When FrTaBr₆ (space group C2/c) is calculated with r²SCAN+rVV10, the formation energy is -1.36 eV/atom.
We ran HSE on C₁₀H₁₄ClNO₃ (space group P2₁) and found that its computed band gap is 4.72 eV.
When Sr₄AuSn (space group C2/c) is calculated with r²SCAN, the average Bader charge of Sr is 1.18 e, the average Bader charge of Au is -2.15 e and the average Bader charge of Sn is -2.58 e.
When Ag₃SnCl₇ (space group Cm) is calculated with r²SCAN+rVV10, the distance between the nearest tin and chlorine atoms is 2.43 Å and the distance between the nearest silver and chlorine atoms is 2.52 Å.
We ran r²SCAN on Zr₈C₃N₃S₂ (space group P3̄m1) and found that its Im ε_inter at ħω = 0.5 eV is 66, its Im ε_inter at ħω = 0.75 eV is 42, its Im ε_inter at ħω = 1 eV is 43, its Im ε_inter at ħω = 1.25 eV is 37, its Im ε_inter at ħω = 1.5 eV is 27 and its Im ε_inter at ħω = 2 eV is 16.
When Ta6NiSn2 (space group P-62m) is calculated with r²SCAN, the C11 is 281 GPa, the C12 is 149 GPa, the C13 is 136 GPa, the C33 is 266 GPa and the C44 is 79.5 GPa.
We ran r²SCAN+rVV10 shifted to the HSE06 gap on CsHBrCl (space group Ima2) and found that its a-axis refractive index at 589 nm is 1.61, its index of refraction along b at a wavelength of 589 nm is 1.71 and its refractive index along the c axis at 589 nm is 1.72.
We ran r²SCAN on Nb₃Zn₃N (space group Fd3̄m) and found that its formation energy is -0.61 eV/atom.
When LiSr₂IO₆ (space group Fm3̄m) is calculated with r²SCAN+SOC, the valence-band Δ_SO is 0.019 eV, the VB spin splitting is 0.00 meV, the linear-in-k valence-band spin-splitting parameter is 0.00 eV Å, the energy separation of the spin-split conduction bands is 0.00 meV and the linear spin-splitting coefficient of the conduction band is 0.00 eV Å.
We ran HSE on K₂Mg₂Si₂O₇ (space group P3̄1m) and found that its computed band gap is 7.06 eV.
We ran r²SCAN on HoAl₃ (space group R3̄m) and found that its holmium 5d occupation number per atom is 2.7, its band center ε_5d − E_F of occupied Ho states is -2.46 eV, its aluminum 3p occupation number per atom is 2.0 and its band center ε_3p − E_F of occupied Al states is -3.30 eV.
We ran r²SCAN+rVV10 on ThI₂Br₂ (space group C2/m) and found that its conduction-band effective mass is 4.90 mₑ.